Calculated properties

## structural model 2 of GeO₂ on (001)-oriented Ge, model's only Ge atom bonded to two O, one Ge and one H in the Ge in a stack
PBEsol on HSE06 geometries results
remark: atoms' shifts narrowly missed their lab check; one small model of the interface
initial-state Ge 2p binding-energy shift (relative to the mean line inside the Ge): -0.26 eV